Calculated properties

* triclinic Pb₅CdTe₆ (space group P1̄), neutral V_{Te} center (next to 6 Pb), relative to the pure elements, supercell of 24 atoms: PBE energy of formation 1.99 eV
* HfPd2, (110) film, about 10 Å thick: PBEsol electron work function 4.41 eV
* CaH4CdO4 (space group P2/m): PBE+D3(BJ) lowest Γ-point phonon frequency excluding acoustic modes (imaginary reported as negative) 96.48 cm-1, average high-frequency dielectric constant 3.083
* cubic Fe (space group Fm3̄m): PBE (remark: doubtful) electronic DOS in a window of about ±0.2 eV centered on the Fermi energy 1.627 states/eV per atom, mean Fermi speed 3.773 10⁵ m/s